- Pt₂Rh in Cmcm, (111) face: r2SCAN+rVV10 surface energy γ 2.53 J/m²
- Ta17Se3S4 in C2/m: r2SCAN meta-GGA area-weighted mean surface energy from the Wulff construction 0.27 J/m², surface area fraction of the dominant form on the equilibrium crystal shape 89 %, particle flatness (Wulff model) 14.40, equilibrium crystal shape (ECS) elongation 1.17, particle sphericity from the Wulff construction 0.34
- Na2Li2Mg2Sn6B9N9Se16 in P-6m2: r2SCAN+rVV10 modulus of rigidity 28 GPa, Young's modulus of elasticity 72 GPa
- VCuCs₂Se₄ in Fddd, start: r²SCAN: G0W0 from r2SCAN minimum direct gap from r²SCAN-based G₀W₀ 2.39 eV, minimum direct gap minus fundamental gap from G0W0 on top of r2SCAN 0.30 eV